AlAs0.5625P0.4375/Al0.5625Ga0.4375As on GaAs(001) was studied in HSE06 with spin–orbit coupling, where its conduction band offset (second layer relative to the first layer) equals 0.450 eV, its valence band offset (first layer relative to the second layer) equals -0.408 eV, its calculated band gap E_g of the first layer equals 1.914 eV and its calculated band gap E_g of the second layer equals 1.956 eV.

the monoclinic ZnV2O6(10-1)/c-BN(110) interface was studied in r2SCAN+rVV10 with HSE06 band edges, where its valence band offset (film relative to the substrate) equals -1.10 eV and its conduction band offset (film relative to the substrate) equals -3.31 eV.

GaN(0001) with an YGa overlayer was studied in r²SCAN, where its interfacial energy γ equals 0.71 J/m².

the interface between crystalline Ir3Pt and a-ZrO2, with 4.5 O/nm² at the interface was studied in r²SCAN (remark: a learned potential made the glass; this method failed its lab check), where its effective work function of the metal on the dielectric equals 5.746 eV.